Simulation summary

Crystal  Space group  Case  Method  Remark  Result
PtPdTe2Se2  Pc  (010) surface, 13.0 Å film  optPBE-vdW  doubtful: it includes the strain energy of another functional's geometry  surface energy 0.36 J/m²
SnSi$_{3}$C (010)  Imm2  film thickness 3.8 Å  r2SCAN meta-GGA  -  DOS within ~0.2 eV of E$_{F}$ 0.199 states/eV per atom
In$_{2}$Ga$_{2}$BAs$_{5}$  Cm  substitutional N on the As site (N$_\text{As}$) (site 2 of 5), 1 of 15 replaced  DFT-LDA  doubtful: it includes the strain energy of another functional's geometry  substitution energy 0.10 eV
Pd$_{3}$Au$_{2}$In$_{2}$  R$\bar{3}$m  neutral vacant In site (Vac$_\text{In}$), vs. pure elements, 28 atoms/cell  PET-OMat-S (machine-learned potential)  -  E$_{form}$ 1.55 eV
CdHgZnSe$_{3}$ (010)  Cm  film thickness 8.4 Å  HSE06 hybrid DFT  -  theoretical VBM–CBM gap 1.98 eV
Sc$_{2}$Pd  Fd$\bar{3}$m  -  vdW-DF3-opt1  -  formation enthalpy -0.68 eV/atom
IrCo$_{3}$Ni (11$\bar{2}$0)  R3m  film thickness 5.1 Å  r2SCAN meta-GGA  -  DOS within ~0.2 eV of E$_{F}$ 0.819 states/eV per atom; spin polarisation of the electronic states near the Fermi level -58.72 %; largest on-site spin moment 2.114 μ_B
FeMnCo$_{2}$Ni$_{8}$  P$\bar{3}$1m  -  HSE06 hybrid DFT  -  DOS within ~0.4 eV of E$_{F}$ 0.339 states/eV per atom; spin polarisation of the electronic states near the Fermi level -36.43 %; largest on-site spin moment 3.924 μ_B